Simulation summary

transition-state theory on ωB97M-V//r2SCAN+rVV10 gives the reaction Ru(tmm)(CO)3 → Ru(tmm)(CO)2* + CO (Ru(tmm)(CO)3 = tricarbonyl(trimethylenemethane)ruthenium) at a full inhibitor layer of aniline (bound by aniline + OH* → C6H6N* + H2O; 4.2 per nm²) on a-HfO2 with an OH site density of 6.7 sites/nm² (A = 1.19 nm², P = 10 Pa) (remark: not checked against measurements; a surface atom is drawn up, over an unknown barrier; from a constrained structure, not a true saddle; one patch of a glass that a learned potential made; with estimated vibrations) an activation energy for reaction out of the adsorbed state from the Arrhenius equation at 250 °C of 3.28 eV, a log10 of the first-order rate constant for reaction of the adsorbed species, in s⁻¹, at 250 °C of -18.4 and a log10 of the reaction probability per impingement at T = 250 °C of -31.9.